DFT results

We ran r2SCAN on Au on Ga's site at the perfect screw dislocation in GaAs (space group F-43m) (Burgers vector 1/2⟨110⟩, line along ⟨110⟩, core structure: glide set, reconstructed with a double period, one defect per 16.0 Å of line) and found that its nearest-neighbor distance of Au in bulk, q = -1 is 2.49 Å, its Löwdin partial charge of Au in the bulk for the -1 charge state is 0.67 e and its local magnetic moment of Au in the bulk host, charge state -1 (Hirshfeld partitioning) is 0.20 μ_B.